In2AlGaO6 (space group R3) | RPBE+D3 | mixing energy relative to InAlO3 and InGaO3 in the R32 structure -1.347 meV per atom